DFT results

BaSrHfS₄ (Cmmm), +1% isotropic strain within the (001) plane; HSE06 (remark: doubtful); mean electron mass 0.27 electron masses
Sr₃CaHg₄O₈ (Pm); r2SCAN; mean electron mass 0.39 electron masses
corundum-type Mg₄Ta₂O₉ (P-3c1), -1.5% isotropic strain within the (0001) plane; PBEsol; mean electron mass 1.40 electron masses
BaSr5ZrO8 (Immm); r2SCAN; mean electron mass 0.61 electron masses
Rb3TcO4 (I-42m), -2% uniaxial strain along [100]; mBJ; mean electron mass 3.16 electron masses
HfZr₂PtSe₈ (P2/m); r2SCAN+D3(BJ) (remark: doubtful); mean electron mass 0.54 electron masses
Ta₃NbSn₂S₁₂ (P1); r2SCAN (remark: doubtful); mean electron mass 1.08 electron masses
C₆H₈Al₂O₄ (P-1); rVV10; mean electron mass 0.83 electron masses